r2SCAN+rVV10 gives an S atom (in a molecule with no bond to the surface; bonded to H and C; accepting an H bond from O, donating an H bond to O) of intact adsorbed HexSH on (0001)-oriented α-Al2O3 with its surface hydroxylated to 15.3 bridging OH per nm² (coverage 0.73 per nm²) a bond length S-H of 1.35 Å, a bond length S-C of 1.83 Å, a hydrogen-bond length from H to its acceptor (accepted from O) of 2.46 Å, a hydrogen-bond length from H to its acceptor (donated to O) of 2.10 Å and a height above the adsorbate-free surface's top heavy atom of 3.0 Å.